First-principles data

At the PBEsol level, ordered Si0.5Ge0.5O2 (space group I4_1md) shows a computed band gap of 3.02 eV.
According to r2SCAN, Cs2AuScI6 (space group P4/mmm) (on the lattice of Cs2AuAlI6) has a mean distance to the nearest neighbour of 3.075 Å and a mean distance from the Sc site to its 6 nearest neighbours of 2.856 Å.
According to optB88-vdW, α-molybdenum(VI) oxide (remark: doubtful: it includes the strain energy of another functional's geometry) has a formation energy of -2.18 eV/atom. Experimentally, it has a formation enthalpy of -745.17 kJ/mol, or -1.9308 eV/atom (orthorhombic, 298.15 K, combustion calorimetry).
At the PBE level, BC2P (space group P222_1) shows a formation energy of 0.18 eV/atom.
According to PBEsol, 10H-ZnS (space group P63mc) (-1.6% biaxial strain in the (10-10) plane) has an energy relative to the unstrained cell of 4.761 meV/atom and a mean in-plane stress, positive in tension of -2.253 GPa.
At the PBE level, Hg2CuP (space group Cmcm) (remark: doubtful) shows a density of states within about 0.2 eV of the Fermi level of 0.343 states/eV per atom.
At the HSE06 level, NaLaTi2O6 (space group P4/mmm) shows a computed smallest direct gap of 3.714 eV.
At the PET-MAD-S 1.6 (machine-learned potential) level, SrNi2As2 (space group I4/mmm) shows a lowest optical phonon at the zone centre (negative if imaginary) of 10.62 cm⁻¹.
According to RPBE, ZnPtO3 (space group Cmcm) (at 4 GPa) has a mean electron effective mass of 0.97 m_e.
At the SevenNet-l3i5 (machine-learned potential) level, ordered Ta0.5Nb0.5P (space group Imm2) (+1.6% biaxial strain in the (001) plane, other dimensions held) shows an energy relative to the unstrained cell of 12.98 meV/atom and a mean in-plane stress, positive in tension of 7.861 GPa.
At the PBE+U level, KZnMnF6 (space group Imma) shows a largest spin moment on one atom of 3.820 μB.
At the PBE level, TaNiAl2 (space group I-4m2) (-1.5% uniaxial strain along [001]) shows a lattice constant a of 3.826 Å, a lattice constant c of 8.045 Å, a density of 8.279 g/cm³, a mean distance to the nearest neighbour of 2.706 Å, a shortest distance from Ta to its first shell of neighbours of 2.706 Å and a longest distance from Ta to its first shell of neighbours of 2.776 Å.
According to PBEsol, insoluble anhydrite (calcium sulphate) (-3% biaxial strain in the (010) plane) has an energy relative to the unstrained cell of 12.30 meV/atom and a mean in-plane stress, positive in tension of -5.113 GPa.
At the LDA level, VSn2S3Se3 (space group P3m1) shows a net magnetic moment of 0.11 μB/atom.
At the PET-OMat-S (machine-learned potential) level, Ti3N2O3 (space group Cmc21) (+0.8% biaxial strain in the (001) plane) shows a volume of 11.9 Å³/atom.
At the PBE level, CsAsF6 (cesium hexafluoroarsenate) (space group R-3) shows a volume of 18.9 Å³/atom.